{"formula": "tmeda adsorbed on Al-terminated NiAl(100)", "case": "tmeda: tetramethylethylenediamine", "xc": "rev-vdW-DF2", "shortest bond from adsorbate N to surface Al [Å]": 2.24, "longest C-N bond length within the adsorbate [Å]": 1.50, "C-C bond length within the adsorbate [Å]": 1.53}